{"compound": "rhombohedral RbScO2", "space_group": "R-3m, #166", "method": "r²SCAN", "mean surface energy of the equilibrium shape [J/m²]": 0.48, "share of the equilibrium shape on its main form of face [%]": 85, "flatness of the equilibrium shape": 1, "elongation of the equilibrium shape": 1.12, "sphericity of the equilibrium shape": 0.85, "formation energy of a 5 nm particle [eV per atom]": -2.870}
{"compound": "AlB2-type calcium diboride", "system": "face: (0 0 1)", "method": "r2SCAN+rVV10", "remark": "with most of the surface rearranged", "mean surface energy of the equilibrium shape [J/m²]": 1.15, "share of the equilibrium shape on its main form of face [%]": 63, "flatness of the equilibrium shape": 1, "elongation of the equilibrium shape": 1.54, "sphericity of the equilibrium shape": 0.93, "formation energy of a 5 nm particle [eV per atom]": -0.113}
{"compound": "trigonal Zr2CdB3", "space_group": "P-3m1, #164", "method": "r²SCAN", "mean surface energy of the equilibrium shape [J/m²]": 1.65, "share of the equilibrium shape on its main form of face [%]": 49, "flatness of the equilibrium shape": 2.31, "elongation of the equilibrium shape": 1, "sphericity of the equilibrium shape": 0.83, "formation energy of a 5 nm particle [eV per atom]": -0.623}
{"compound": "AlB2-type manganese diboride", "space_group": "P6/mmm, #191", "method": "r²SCAN", "mean surface energy of the equilibrium shape [J/m²]": 1.76, "flatness of the equilibrium shape": 1.12, "elongation of the equilibrium shape": 1, "sphericity of the equilibrium shape": 0.89, "formation energy of a 5 nm particle [eV per atom]": -0.219}
{"compound": "trigonal KTi9Ta3C8O6", "space_group": "P31m, #157", "system": "face: (2 -1 4)", "method": "r²SCAN", "mean surface energy of the equilibrium shape [J/m²]": 0.72, "share of the equilibrium shape on its main form of face [%]": 63, "flatness of the equilibrium shape": 4.12, "elongation of the equilibrium shape": 1, "sphericity of the equilibrium shape": 0.64, "formation energy of a 5 nm particle [eV per atom]": -1.611}
{"compound": "cubic Cs3SbO3", "space_group": "P2_13, #198", "method": "r2SCAN+rVV10", "mean surface energy of the equilibrium shape [J/m²]": 0.34, "flatness of the equilibrium shape": 1, "elongation of the equilibrium shape": 1, "sphericity of the equilibrium shape": 0.92, "formation energy of a 5 nm particle [eV per atom]": -1.634}
{"compound": "Li2Ti3Si3C", "space_group": "P63/mcm", "system": "face: (0 0 1)", "method": "r²SCAN", "mean surface energy of the equilibrium shape [J/m²]": 1.46, "share of the equilibrium shape on its main form of face [%]": 57, "flatness of the equilibrium shape": 1, "elongation of the equilibrium shape": 1.12, "sphericity of the equilibrium shape": 0.93, "formation energy of a 5 nm particle [eV per atom]": -0.404}
{"compound": "tetragonal NaLi2Sc4W5Co2", "space_group": "P4/mmm, #123", "method": "r²SCAN", "mean surface energy of the equilibrium shape [J/m²]": 0.69, "share of the equilibrium shape on its main form of face [%]": 74, "flatness of the equilibrium shape": 5.21, "elongation of the equilibrium shape": 1, "sphericity of the equilibrium shape": 0.60, "formation energy of a 5 nm particle [eV per atom]": 0.157}
{"compound": "triclinic Cs2As6Te", "space_group": "P-1, #2", "method": "r2SCAN+rVV10", "mean surface energy of the equilibrium shape [J/m²]": 0.20, "share of the equilibrium shape on its main form of face [%]": 15, "flatness of the equilibrium shape": 1.08, "elongation of the equilibrium shape": 1.12, "sphericity of the equilibrium shape": 0.94, "formation energy of a 5 nm particle [eV per atom]": -0.316}
{"compound": "SrNi5Co2O14", "space_group": "P-1", "method": "r2SCAN+U", "mean surface energy of the equilibrium shape [J/m²]": 0.84, "share of the equilibrium shape on its main form of face [%]": 55, "flatness of the equilibrium shape": 2.92, "elongation of the equilibrium shape": 1.03, "sphericity of the equilibrium shape": 0.73, "formation energy of a 5 nm particle [eV per atom]": -0.992}
{"compound": "monoclinic bismuth arsenate (BiAsO4)", "space_group": "P2_1/m, #11", "method": "PBEsol", "mean surface energy of the equilibrium shape [J/m²]": 0.40, "share of the equilibrium shape on its main form of face [%]": 33, "flatness of the equilibrium shape": 1.05, "elongation of the equilibrium shape": 1.25, "sphericity of the equilibrium shape": 0.85, "formation energy of a 5 nm particle [eV per atom]": -1.303}
{"compound": "In3TaTe4", "space_group": "Pnma", "method": "r2SCAN+rVV10", "mean surface energy of the equilibrium shape [J/m²]": 0.20, "flatness of the equilibrium shape": 1.2, "elongation of the equilibrium shape": 1.11, "formation energy of a 5 nm particle [eV per atom]": -0.133}
{"compound": "tetragonal dysprosium oxide (Dy2O3)", "space_group": "P4_2/nmc, #137", "method": "r²SCAN", "mean surface energy of the equilibrium shape [J/m²]": 1.08, "share of the equilibrium shape on its main form of face [%]": 78, "flatness of the equilibrium shape": 1.02, "elongation of the equilibrium shape": 1, "sphericity of the equilibrium shape": 0.89, "formation energy of a 5 nm particle [eV per atom]": -3.713}
{"compound": "orthorhombic bismuth selenide", "space_group": "Pnma, #62", "method": "r2SCAN+rVV10", "mean surface energy of the equilibrium shape [J/m²]": 0.35, "share of the equilibrium shape on its main form of face [%]": 41, "flatness of the equilibrium shape": 1.36, "elongation of the equilibrium shape": 1.41, "sphericity of the equilibrium shape": 0.85, "formation energy of a 5 nm particle [eV per atom]": -0.341}
{"compound": "BaLa5Te6", "space_group": "P4/nmm", "method": "r2SCAN+rVV10", "mean surface energy of the equilibrium shape [J/m²]": 0.47, "share of the equilibrium shape on its main form of face [%]": 54, "flatness of the equilibrium shape": 1.31, "elongation of the equilibrium shape": 1, "sphericity of the equilibrium shape": 0.80, "formation energy of a 5 nm particle [eV per atom]": -1.706}
{"compound": "cubic Ba3BiAs3", "space_group": "P2_13, #198", "method": "r2SCAN+rVV10", "mean surface energy of the equilibrium shape [J/m²]": 0.63, "flatness of the equilibrium shape": 1, "elongation of the equilibrium shape": 1, "formation energy of a 5 nm particle [eV per atom]": -0.967}
{"compound": "TiS", "space_group": "P-6m2", "method": "r²SCAN", "mean surface energy of the equilibrium shape [J/m²]": 1.64, "flatness of the equilibrium shape": 1.01, "elongation of the equilibrium shape": 1, "sphericity of the equilibrium shape": 0.95, "formation energy of a 5 nm particle [eV per atom]": -1.459}
{"compound": "LaZr2N3", "space_group": "P-3m1", "method": "r²SCAN", "mean surface energy of the equilibrium shape [J/m²]": 1.33, "share of the equilibrium shape on its main form of face [%]": 84, "flatness of the equilibrium shape": 1.02, "elongation of the equilibrium shape": 1, "sphericity of the equilibrium shape": 0.84, "formation energy of a 5 nm particle [eV per atom]": -1.666}
{"compound": "Ti12SiO4N12", "space_group": "I-43m", "system": "face: (1 0 0)", "method": "r²SCAN", "mean surface energy of the equilibrium shape [J/m²]": 1.11, "flatness of the equilibrium shape": 1, "elongation of the equilibrium shape": 1, "formation energy of a 5 nm particle [eV per atom]": -1.996}
{"compound": "hexagonal molybdenum trioxide (MoO3)", "space_group": "P6_3/m, #176", "method": "r2SCAN+U+rVV10", "mean surface energy of the equilibrium shape [J/m²]": 0.40, "share of the equilibrium shape on its main form of face [%]": 59, "flatness of the equilibrium shape": 1, "elongation of the equilibrium shape": 1.62, "sphericity of the equilibrium shape": 0.91, "formation energy of a 5 nm particle [eV per atom]": -1.775}
{"compound": "Nb5Ge2P", "space_group": "I4/mcm", "system": "face: (0 0 1)", "method": "r²SCAN", "mean surface energy of the equilibrium shape [J/m²]": 1.93, "share of the equilibrium shape on its main form of face [%]": 28, "flatness of the equilibrium shape": 1.14, "elongation of the equilibrium shape": 1, "sphericity of the equilibrium shape": 0.96, "formation energy of a 5 nm particle [eV per atom]": -0.394}
{"compound": "hexagonal KCu3Rh6O12", "space_group": "P-62m, #189", "method": "r²SCAN", "mean surface energy of the equilibrium shape [J/m²]": 0.65, "share of the equilibrium shape on its main form of face [%]": 61, "flatness of the equilibrium shape": 3.18, "elongation of the equilibrium shape": 1, "sphericity of the equilibrium shape": 0.73, "formation energy of a 5 nm particle [eV per atom]": -0.841}
{"compound": "orthorhombic Zr5CTe3", "space_group": "Pnma, #62", "method": "r²SCAN", "mean surface energy of the equilibrium shape [J/m²]": 0.63, "share of the equilibrium shape on its main form of face [%]": 46, "flatness of the equilibrium shape": 2.06, "elongation of the equilibrium shape": 1.24, "sphericity of the equilibrium shape": 0.83, "formation energy of a 5 nm particle [eV per atom]": -0.727}
{"compound": "rhombohedral MoB6O12", "space_group": "R-3, #148", "method": "r²SCAN", "mean surface energy of the equilibrium shape [J/m²]": 0.56, "flatness of the equilibrium shape": 1, "elongation of the equilibrium shape": 1.01, "sphericity of the equilibrium shape": 0.90, "formation energy of a 5 nm particle [eV per atom]": -2.324}